[PET-OMAD-S+D3(BJ) (machine-learned potential)] WSeCl4 (space group P-1), on the lattice of WSCl4: minimum optical phonon frequency ω_min at the Γ point (imaginary modes negative) = 48.79 1/cm
[r2SCAN] GaRe₅ (space group Cmmm), -1.5% (100) biaxial strain: D(E) averaged from about 0.2 eV below to about 0.2 eV above EF = 0.868 states/eV per atom, strain energy Es = 9.036 meV atom⁻¹, average in-plane normal stress (+ tensile, − compressive) = -6.723 GPa
[SevenNet-l3i5 (machine-learned potential)] Ti6SnSb2 (space group P-62m) (remark: doubtful: it relaxed to a cell whose proportions differ from the given one's by over 8%): elastic stiffness coefficient c44 = 48.82 GPa, Poisson's ratio (Voigt–Reuss–Hill average) = 0.424, polycrystalline P-wave velocity = 4.720 km s⁻¹, polycrystalline shear wave velocity = 1.713 km s⁻¹, θD^el = 217.8 K
[PBEsol] Zn6S3Se2Te (space group R3m): E_f = -0.66 eV per atom